First-principles data

We ran evGW0@r²SCAN on SrZnOTe (P63mc) and found that its theoretical energy gap is 3.36 eV.
When K3La3S3Te2Se (Cm) is calculated with PBEsol+D3(BJ), the mean atomic volume is 30.1 Å3/atom.
When In6Si5 (R-3c) is calculated with HSE06 hybrid DFT, the softest optical mode frequency at q = 0 (negative if unstable) is 47.70 cm⁻¹.
We ran GFN1-xTB (tight binding) on Si2GeSn (R3m) (at 8 GPa) and found that its mean atomic volume is 22.5 Å3/atom.
When rhombohedral ordered Mg0.8Cd0.2S (R3m, No. 160) is calculated with DFT-LDA, the theoretical smallest direct gap is 2.028 eV.
When orthorhombic ordered AlP0.75Sb0.25 (Amm2, No. 38) is calculated with DFT (PBEsol), the mean atomic volume is 22.4 Å3/atom.
When rhombohedral CdZn2In2O6 (R3m, No. 160) (-3% biaxial strain in the (11-20) plane) is calculated with r2SCAN meta-GGA (remark: without LO-TO splitting), the top zone-centre optical mode is 698 cm⁻¹.
We ran HSE06 hybrid DFT on cubic Ag3As (silver arsenide) (Pm-3m, No. 221) and found that its mean atomic volume is 31.1 Å3/atom.